DFT results

According to DFT (r2SCAN), K2NiF4-type Ba₂SnO₄ (100) (Ba₂SnO₄ termination above Ba₂SnO₄) has an outer atoms move out from slab middle (Ba) of -0.11 Å and an outer atoms move out from slab middle (Sn) of -0.10 Å.
According to hybrid DFT (HSE06), Br migration by the interstitial mechanism in AlAs (zinc-blende, charge +1) (remark: not checked against measurements) has a migration barrier (in all three dimensions) of 1.28 eV.
According to hybrid DFT (HSE06), the Sb vacancy in Ca₆Sb₂AsP (P2₁/c) has a transition level above valence band (+3/+2) of 0.46 eV, a transition level below conduction band (+3/+2) of 1.23 eV, a transition level above valence band (+2/+1) of 0.86 eV, a transition level below conduction band (+2/+1) of 0.83 eV, a transition level above valence band (+1/0) of 1.63 eV and a transition level below conduction band (+1/0) of 0.06 eV.
At the r²SCAN with HSE06 band edges level, the F vacancy in Sb₃O₄F (P2₁/c) shows a unpaired electrons (charge +1) of 0.00, a unpaired electrons (charge 0) of 1 and a unpaired electrons (charge -1) of 0.00.
According to r²SCAN with HSE06 band edges, a Sr-for-Ag substitution in Ag₃NSeO₃ (R3c) (in equilibrium with the competing phases the host would decompose into) has a formation energy with Fermi level at valence band top (charge +1) of 0.60 eV and a formation energy with Fermi level at valence band top (charge 0) of 2.38 eV.
At the DFT (r2SCAN) level, CeSi₂P₆ (110) (Cmc2₁) (P termination above 2 P, CeSiP, SiP, P, Ce and P) shows a work function of 5.04 eV.
According to RPA+ on HSE06's orbitals, Au hopping between interstitial positions in β-Si₃N₄ (1+ charge state) (remark: this method missed its lab check) has a migration barrier (along [0 0 1]) of 0.20 eV.
At the r²SCAN with HSE06 band edges level, a N-on-B antisite defect in Ba₄B₂ON₄ (Cmce) shows a transition level above valence band (-1/-2) of 3.32 eV and a transition level below conduction band (-1/-2) of 0.68 eV.